RuIr (space group Pmmn), (001) surface, 4.7 Å film by PBE => N(E) within ~0.2 eV of EF 2.099 states/eV per atom
PtPdGe2(010) surface (space group P21/m), film thickness 5.5 Å by PBE => N(E) within ~0.2 eV of EF 0.466 states/eV per atom